Relaxed structures from a DFT study of Si on Ga's site at the perfect screw dislocation in GaP (F-43m)

They can include metastable forms and reference structures, such as a clean host or a free molecule. Learned potentials proposed many of the starting structures, and made any amorphous part.

The defect in the dipole's cell (Ga287P288Si, charge -1), relaxed in r2SCAN:
576
Lattice="20.4179 -18.8984 1.9269 19.8643 18.8984 -1.9277 0 0 15.4207" pbc="T T T"
Ga 28.947 9.829 -0.931
Ga 13.306 6.632 -0.655
P 13.31 8.99 -0.73
P 26.707 9.088 -0.725
Ga 15.535 9.789 -0.577
Ga 24.451 13.036 -0.571
P 17.797 5.886 -0.487
P 24.486 5.937 -0.539
Ga 20.019 6.695 -0.469
P 20.01 9.055 -0.51
Ga 22.234 9.863 -0.545
P 15.536 12.147 -0.545
P 22.226 12.226 -0.487
Ga 17.753 12.957 -0.454
Ga 17.826 3.528 -0.347
P 17.734 15.316 -0.313
Ga 19.942 16.137 -0.281
Ga 39.141 0.383 0.024
P 19.866 18.492 -0.025
Ga 32.449 0.308 0.058
Ga 5.561 0.461 0.1
P 24.729 -3.491 0.364
Ga 13.576 -2.845 0.366
Si 28.864 0.541 0.43
P 5.474 2.808 0.371
Ga 34.596 3.479 0.439
Ga 26.972 -2.695 0.455
P 32.388 2.657 0.642
Ga 7.699 3.559 0.606
Ga 11.35 -6.057 0.746
P 11.394 -3.737 0.663
P 7.701 5.929 0.706
P 29.234 -6.658 0.792
Ga 30.082 6.674 0.878
P 9.941 9.042 0.936
P 30.083 9.042 0.95
Ga 9.933 6.677 1.02
P 9.089 -6.705 1.077
Ga 31.459 -5.886 1.139
P 31.439 -3.507 1.198
P 27.822 6.013 1.182
Ga 12.184 9.784 1.156
Ga 25.589 9.885 1.238
P 12.237 2.678 1.29
Ga 27.811 3.689 1.302
P 14.441 5.853 1.315
P 25.591 12.252 1.31
Ga 16.666 6.655 1.418
Ga 23.365 6.725 1.394
P 16.661 9.014 1.367
P 23.36 9.088 1.367
Ga 18.883 9.822 1.419
Ga 14.414 12.926 1.374
P 4.555 -3.498 1.521
Ga 33.675 -2.811 1.53
Ga 6.767 -2.663 1.454
P 10.302 -0.553 1.502
P 25.616 2.802 1.539
Ga 14.454 3.492 1.462
P 21.141 5.917 1.466
P 18.875 12.182 1.466
Ga 21.094 12.994 1.465
P 18.947 2.74 1.616
Ga 21.162 3.556 1.6
P 21.064 15.352 1.617
Ga 12.441 0.353 1.842
Ga 25.597 0.431 1.83
P 33.617 -0.465 1.928
P 16.821 -0.436 1.941
P 23.415 -0.378 1.898
Ga 2.193 0.421 1.929
Ga 19.027 0.386 1.885
P 6.686 -0.324 2.006
Ga 35.821 0.357 1.967
P 19.221 -16.158 2.209
Ga 21.434 -15.338 2.221
P 21.342 -3.545 2.193
Ga 16.887 -2.793 2.183
Ga 23.558 -2.726 2.227
P 19.151 -6.715 2.346
Ga 21.374 -5.904 2.346
P 14.674 -3.607 2.312
P 35.745 2.708 2.314
Ga 4.359 3.587 2.311
P 21.415 -12.977 2.352
Ga 16.939 -12.247 2.402
Ga 23.638 -12.17 2.421
P 16.935 -9.883 2.45
P 23.639 -9.806 2.447
Ga 19.159 -9.076 2.396
Ga 14.683 -5.967 2.443
P 14.715 -13.051 2.506
P 25.872 -6.632 2.498
P 28.14 -3.473 2.511
Ga 10.197 -2.802 2.5
Ga 25.866 -8.995 2.572
P 8.824 2.885 2.62
Ga 12.457 -9.115 2.658
P 12.461 -6.756 2.67
Ga 28.116 -5.852 2.665
Ga 31.236 3.523 2.66
P 31.222 5.887 2.75
Ga 8.743 0.564 2.896
Ga 28.951 9.854 2.926
Ga 28.801 0.647 2.953
P 11.08 5.869 3.014
P 32.61 -6.761 3.063
Ga 7.965 -5.863 3.063
Ga 11.077 3.499 3.115
P 13.308 9.001 3.128
P 26.707 9.115 3.144
P 7.988 -3.485 3.223
Ga 30.369 -2.791 3.184
P 28.969 2.954 3.184
Ga 13.312 6.641 3.203
Ga 26.699 6.759 3.151
P 24.479 5.954 3.32
P 20.007 9.049 3.346
Ga 15.536 9.791 3.279
Ga 22.232 9.858 3.311
P 15.534 12.149 3.313
Ga 24.449 13.027 3.279
P 34.828 -3.617 3.432
Ga 24.488 3.593 3.449
P 17.79 5.875 3.37
Ga 20.013 6.688 3.387
P 22.225 12.219 3.368
Ga 17.753 12.958 3.403
Ga 3.409 -2.723 3.508
P 15.588 2.702 3.451
P 22.276 2.779 3.549
Ga 17.812 3.514 3.511
P 17.731 15.317 3.548
Ga 37.035 -2.797 3.56
Ga 19.939 16.139 3.58
P 3.266 -0.377 3.838
P 20.14 -0.408 3.833
P 36.993 -0.441 3.83
P 26.784 -0.322 3.767
Ga 15.63 0.355 3.812
Ga 22.328 0.423 3.801
P 13.383 -0.459 3.916
Ga 5.445 0.427 3.92
Ga 32.6 0.356 3.933
Ga 39.186 0.384 3.867
P 19.863 18.493 3.854
P 22.562 -16.123 4.126
P 18.008 -3.582 4.123
Ga 20.22 -2.763 4.091
Ga 18.095 -15.379 4.173
P 24.698 -3.496 4.215
Ga 13.527 -2.81 4.22
P 30.444 -0.542 4.194
P 5.485 2.798 4.228
P 18.07 -13.016 4.309
Ga 20.291 -12.206 4.29
P 20.285 -9.843 4.326
P 22.503 -6.672 4.299
Ga 18.033 -5.941 4.268
Ga 26.918 -2.669 4.288
Ga 34.602 3.492 4.299
P 24.759 -12.953 4.355
Ga 15.816 -9.108 4.394
Ga 22.51 -9.035 4.359
P 15.813 -6.748 4.357
Ga 24.73 -5.86 4.383
Ga 13.595 -12.262 4.476
Ga 26.984 -12.164 4.522
P 13.594 -9.905 4.54
P 26.986 -9.806 4.523
P 11.28 -3.509 4.499
P 32.385 2.683 4.481
Ga 7.688 3.673 4.502
Ga 11.302 -5.905 4.594
P 7.683 6.002 4.575
Ga 29.225 -9.058 4.74
P 29.235 -6.699 4.652
Ga 30.071 6.684 4.735
P 9.944 9.043 4.795
P 30.08 9.049 4.803
P 9.082 -6.674 4.938
Ga 9.937 6.683 4.874
Ga 31.497 -6.046 4.979
P 31.54 -3.725 5.032
P 27.824 5.976 5.045
Ga 12.187 9.774 5.032
Ga 25.578 9.895 5.102
P 12.225 2.631 5.177
Ga 27.817 3.621 5.157
P 14.433 5.839 5.176
P 16.658 9.01 5.223
P 23.355 9.088 5.226
P 25.576 12.252 5.173
Ga 14.412 12.922 5.236
Ga 6.786 -2.698 5.284
Ga 14.448 3.47 5.331
P 21.136 5.919 5.324
Ga 16.661 6.647 5.276
Ga 23.358 6.726 5.255
Ga 18.883 9.82 5.275
P 18.877 12.182 5.323
Ga 21.099 12.996 5.321
P 4.563 -3.513 5.372
Ga 33.724 -2.848 5.373
P 25.604 2.815 5.379
Ga 8.715 0.523 5.515
P 18.944 2.74 5.471
Ga 21.158 3.559 5.459
P 21.072 15.356 5.472
Ga 25.643 0.459 5.648
P 33.771 -0.497 5.737
P 16.816 -0.442 5.74
P 23.441 -0.366 5.749
Ga 19.012 0.384 5.714
P 6.577 -0.372 5.796
Ga 2.199 0.419 5.822
Ga 35.925 0.353 5.806
Ga 12.354 0.319 5.913
Ga 16.879 -2.796 6.026
P 19.231 -16.16 6.065
Ga 21.441 -15.343 6.075
P 14.667 -3.612 6.137
P 21.34 -3.542 6.053
Ga 23.554 -2.716 6.088
P 21.418 -12.983 6.207
P 19.151 -6.712 6.207
Ga 21.373 -5.902 6.205
P 35.755 2.697 6.161
Ga 4.357 3.585 6.153
Ga 16.942 -12.242 6.261
Ga 23.639 -12.175 6.278
P 16.936 -9.879 6.31
P 23.632 -9.816 6.302
Ga 19.16 -9.074 6.256
P 25.854 -6.663 6.346
Ga 14.683 -5.972 6.285
P 28.085 -3.521 6.323
P 14.718 -13.041 6.369
Ga 25.862 -9.023 6.423
P 8.82 2.763 6.411
Ga 12.455 -9.111 6.483
P 12.454 -6.751 6.468
Ga 28.089 -5.883 6.51
P 30.397 -0.555 6.5
Ga 31.177 3.5 6.522
Ga 10.198 -2.894 6.569
P 31.204 5.872 6.599
Ga 30.338 -2.891 6.828
Ga 28.946 9.841 6.786
Ga 7.946 -5.874 6.933
P 10.291 -0.569 6.909
Ga 11.039 3.502 6.946
P 11.065 5.868 6.868
P 32.611 -6.779 6.953
P 28.939 2.811 7.02
Ga 26.694 6.764 6.991
P 13.307 8.99 6.993
P 26.702 9.113 6.996
P 7.95 -3.511 7.11
Ga 13.305 6.632 7.062
Ga 15.534 9.788 7.136
Ga 24.453 13.033 7.146
P 17.798 5.886 7.229
P 24.479 5.949 7.175
Ga 20.021 6.694 7.247
P 20.011 9.055 7.206
Ga 22.235 9.864 7.171
P 15.531 12.147 7.172
P 22.227 12.226 7.229
P 34.824 -3.622 7.307
P 15.616 2.707 7.315
Ga 24.495 3.587 7.312
Ga 17.75 12.956 7.259
Ga 37.028 -2.801 7.423
Ga 3.421 -2.718 7.361
P 22.277 2.777 7.404
Ga 17.827 3.528 7.37
P 17.729 15.314 7.405
Ga 19.937 16.135 7.433
P 26.667 -0.389 7.613
Ga 32.469 0.298 7.573
Ga 22.312 0.419 7.643
P 3.348 -0.368 7.707
P 20.108 -0.405 7.686
P 36.968 -0.45 7.722
Ga 15.795 0.365 7.668
Ga 39.156 0.38 7.742
P 19.859 18.489 7.699
P 13.643 -0.485 7.756
Ga 5.563 0.459 7.815
Ga 28.787 0.565 7.814
Ga 20.208 -2.76 7.947
P 22.559 -16.122 7.989
Ga 18.099 -15.378 8.027
P 17.993 -3.577 7.979
Ga 20.292 -12.209 8.144
Ga 18.022 -5.938 8.124
P 24.689 -3.52 8.063
Ga 13.579 -2.842 8.079
Ga 26.915 -2.713 8.149
P 5.475 2.807 8.084
Ga 34.571 3.455 8.138
P 18.072 -13.018 8.164
P 24.76 -12.953 8.215
P 20.284 -9.849 8.182
Ga 22.508 -9.042 8.215
P 15.799 -6.742 8.214
P 22.497 -6.683 8.154
Ga 24.723 -5.877 8.236
Ga 13.576 -12.256 8.332
Ga 15.805 -9.106 8.251
P 32.348 2.621 8.298
Ga 7.699 3.559 8.319
Ga 26.979 -12.148 8.407
P 13.573 -9.886 8.394
P 26.984 -9.796 8.392
P 11.396 -3.733 8.375
P 7.701 5.93 8.419
P 29.223 -6.69 8.501
Ga 11.352 -6.052 8.459
Ga 29.227 -9.05 8.597
Ga 30.08 6.679 8.593
Ga 9.933 6.68 8.733
P 9.938 9.045 8.652
P 30.084 9.046 8.663
P 9.091 -6.696 8.79
Ga 31.458 -5.945 8.814
P 31.458 -3.59 8.83
P 27.824 6.006 8.887
Ga 12.175 9.806 8.874
P 12.238 2.68 9.003
Ga 27.836 3.674 8.968
P 14.439 5.858 9.032
Ga 25.592 9.881 8.967
P 25.593 12.249 9.03
Ga 16.665 6.657 9.132
Ga 23.368 6.727 9.113
P 16.658 9.018 9.081
P 23.361 9.089 9.084
Ga 18.881 9.824 9.132
Ga 14.396 12.944 9.082
P 4.557 -3.501 9.237
Ga 33.668 -2.812 9.213
Ga 6.768 -2.663 9.168
P 10.303 -0.552 9.215
P 25.629 2.793 9.223
Ga 14.454 3.496 9.178
P 21.145 5.917 9.183
P 18.871 12.184 9.181
Ga 21.091 12.994 9.179
P 18.953 2.739 9.334
Ga 21.169 3.555 9.321
P 21.059 15.351 9.332
Ga 25.585 0.417 9.517
P 33.525 -0.474 9.556
P 23.4 -0.383 9.606
Ga 35.753 0.336 9.642
Ga 2.187 0.419 9.648
Ga 12.442 0.355 9.555
Ga 19.034 0.386 9.613
P 16.827 -0.435 9.661
P 6.687 -0.324 9.72
P 19.221 -16.162 9.925
Ga 21.433 -15.341 9.935
P 21.338 -3.55 9.904
Ga 16.89 -2.793 9.899
Ga 23.555 -2.729 9.939
P 14.676 -3.606 10.026
P 35.711 2.688 10.019
Ga 4.357 3.588 10.024
P 21.412 -12.981 10.066
Ga 16.93 -12.259 10.113
Ga 23.634 -12.175 10.134
Ga 19.154 -9.082 10.108
P 19.147 -6.72 10.058
Ga 21.369 -5.908 10.059
P 14.703 -13.068 10.211
P 16.93 -9.892 10.16
P 23.632 -9.814 10.158
P 25.859 -6.65 10.203
Ga 14.685 -5.966 10.157
P 28.118 -3.506 10.165
Ga 10.198 -2.801 10.213
Ga 25.857 -9.005 10.283
Ga 28.952 0.534 10.311
P 8.825 2.887 10.332
Ga 12.459 -9.113 10.372
P 12.463 -6.755 10.383
Ga 28.096 -5.859 10.364
Ga 31.212 3.479 10.366
P 31.22 5.854 10.449
Ga 8.745 0.566 10.608
Ga 28.953 9.843 10.643
Ga 30.362 -2.763 10.721
P 11.079 5.875 10.727
P 32.588 -6.735 10.785
Ga 7.966 -5.864 10.779
P 28.972 2.834 10.82
Ga 11.077 3.503 10.827
P 13.299 9.022 10.845
P 7.989 -3.486 10.936
Ga 13.307 6.657 10.917
Ga 26.723 6.715 10.876
P 26.717 9.084 10.866
P 24.49 5.943 11.032
Ga 15.529 9.805 10.989
Ga 22.231 9.857 11.025
P 15.52 12.164 11.022
Ga 24.449 13.026 10.993
P 34.795 -3.6 11.144
Ga 24.518 3.581 11.143
P 17.791 5.876 11.081
Ga 20.014 6.688 11.099
P 20.007 9.049 11.058
P 22.225 12.218 11.08
Ga 17.742 12.967 11.113
Ga 3.406 -2.724 11.221
P 15.59 2.701 11.163
Ga 17.814 3.515 11.224
Ga 37.006 -2.793 11.269
P 22.301 2.773 11.264
P 17.713 15.326 11.257
Ga 19.925 16.142 11.289
P 26.87 -0.308 11.384
P 36.926 -0.439 11.533
Ga 15.631 0.355 11.527
Ga 22.369 0.416 11.532
P 30.32 -0.681 11.635
P 13.383 -0.46 11.628
P 3.265 -0.378 11.552
P 20.167 -0.406 11.56
Ga 32.426 0.244 11.619
Ga 5.444 0.428 11.633
Ga 39.135 0.38 11.576
P 19.841 18.497 11.556
P 22.561 -16.124 11.84
P 18.015 -3.583 11.838
Ga 20.23 -2.763 11.808
Ga 18.068 -15.392 11.881
P 24.724 -3.49 11.914
Ga 13.526 -2.811 11.933
P 5.486 2.8 11.939
P 18.058 -13.026 12.02
Ga 20.282 -12.211 12.001
P 20.281 -9.847 12.038
P 22.506 -6.671 12.009
Ga 18.033 -5.943 11.981
Ga 26.953 -2.637 11.954
Ga 34.553 3.455 12.013
P 24.76 -12.951 12.067
Ga 15.813 -9.115 12.105
Ga 22.508 -9.035 12.07
P 15.813 -6.753 12.069
Ga 24.735 -5.853 12.088
Ga 13.586 -12.28 12.185
Ga 26.984 -12.158 12.235
P 13.591 -9.918 12.25
P 26.988 -9.8 12.234
P 11.28 -3.513 12.211
P 32.343 2.613 12.184
Ga 7.689 3.677 12.213
Ga 11.301 -5.91 12.307
P 7.685 6.008 12.286
P 29.234 -6.675 12.359
Ga 30.08 6.645 12.444
Ga 29.224 -9.034 12.451
P 30.081 9.019 12.514
P 9.942 9.06 12.505
Ga 9.938 6.697 12.585
P 9.083 -6.682 12.652
Ga 31.482 -5.958 12.704
P 31.482 -3.633 12.73
Ga 12.178 9.812 12.748
P 27.858 5.872 12.764
Ga 25.582 9.884 12.81
P 12.224 2.631 12.886
Ga 27.873 3.473 12.862
P 14.432 5.841 12.881
P 16.656 9.014 12.929
P 23.357 9.081 12.936
P 25.577 12.244 12.883
Ga 6.786 -2.699 12.995
Ga 14.446 3.471 13.038
P 21.14 5.916 13.034
Ga 16.659 6.651 12.983
Ga 23.363 6.718 12.964
Ga 18.881 9.824 12.983
P 18.874 12.186 13.028
Ga 14.403 12.941 12.951
Ga 21.096 12.998 13.028
P 4.562 -3.513 13.083
Ga 33.673 -2.82 13.091
P 25.628 2.798 13.09
Ga 8.715 0.524 13.225
P 18.952 2.738 13.18
Ga 21.169 3.556 13.164
P 21.069 15.359 13.176
Ga 25.779 0.454 13.311
Ga 19.021 0.382 13.427
P 33.656 -0.479 13.486
P 6.578 -0.372 13.506
P 16.823 -0.445 13.451
P 23.541 -0.364 13.475
Ga 35.83 0.335 13.52
Ga 2.184 0.421 13.527
Ga 12.35 0.318 13.622
Ga 16.881 -2.799 13.736
P 19.213 -16.162 13.773
Ga 21.428 -15.345 13.783
P 14.668 -3.617 13.848
P 21.364 -3.536 13.766
Ga 23.589 -2.716 13.792
P 21.415 -12.983 13.917
P 19.156 -6.713 13.918
Ga 21.381 -5.898 13.916
P 35.736 2.692 13.873
Ga 4.355 3.588 13.861
Ga 16.926 -12.257 13.973
Ga 23.638 -12.17 13.988
P 16.932 -9.889 14.021
P 23.638 -9.808 14.012
Ga 19.157 -9.077 13.967
Ga 14.681 -5.978 13.996
P 28.112 -3.464 14.025
P 14.702 -13.068 14.079
Ga 25.868 -9.005 14.132
P 25.87 -6.64 14.055
P 8.82 2.764 14.12
Ga 12.452 -9.126 14.193
P 12.453 -6.762 14.178
Ga 28.104 -5.831 14.214
Ga 31.196 3.42 14.249
Ga 10.196 -2.896 14.279
P 31.192 5.817 14.317
Ga 7.945 -5.878 14.643
Ga 30.339 -2.723 14.575
P 10.289 -0.57 14.619
P 30.424 -0.384 14.626
P 11.066 5.869 14.575
P 32.593 -6.73 14.677
Ga 11.039 3.503 14.654
Ga 26.709 6.73 14.683
P 7.949 -3.514 14.82
P 28.943 2.688 14.875
P 34.804 -3.605 15.019
P 15.615 2.705 15.02
Ga 24.507 3.576 15.02
Ga 37.011 -2.793 15.138
Ga 3.419 -2.715 15.067
P 22.287 2.773 15.112
Ga 22.348 0.416 15.34
P 3.345 -0.365 15.408
P 20.133 -0.404 15.391
P 36.946 -0.44 15.423
P 26.817 -0.334 15.392
Ga 15.79 0.363 15.372
P 13.639 -0.488 15.462
P 22.556 -16.12 15.694
Ga 18.081 -15.383 15.736
P 17.999 -3.577 15.687
Ga 20.216 -2.759 15.652
Ga 18.022 -5.94 15.833
P 18.069 -13.02 15.873
P 24.762 -12.948 15.924
Ga 20.29 -12.207 15.852
P 20.289 -9.844 15.891
Ga 22.515 -9.032 15.925
P 15.797 -6.748 15.924
P 22.514 -6.669 15.865
Ga 24.744 -5.856 15.945
Ga 13.563 -12.282 16.044
Ga 15.799 -9.115 15.96
Ga 26.982 -12.139 16.117
P 13.566 -9.904 16.105
P 26.99 -9.782 16.102
Ga 29.231 -9.027 16.307
